Computed values

Calculations on Cd3O2S in Cc with r²SCAN yield a K0 of 88 GPa.